DFT results

Q: What does optB88-vdW//r2SCAN+rVV10 give for an inhibitor layer of methoxytrimethylsilane (bound by SiMe3(OMe) → SiC4H11O* + ½ H2) on clean (111) facet of Cu (1.48 nm² periodic slab model) (remark: r2SCAN+rVV10 missed its lab check on layers' densities and losses; this layer may not form)?
A: The reaction energy per molecule for raising the grafting density from 0 to 0.7 nm⁻² is 0.24 eV, the reaction energy per molecule for raising the grafting density from 0.7 to 1.3 nm⁻² is 0.04 eV and the reaction energy per molecule for raising the grafting density from 1.3 to 2 nm⁻² is 0.06 eV.